monoclinic ordered Ag2Sn0.5Si0.5STe2 (Cm, monoclinic) (+2.4% strain applied along the [010] axis) was studied in GGA-PBEsol, where its atomic volume equals 27.5 Å³ per atom.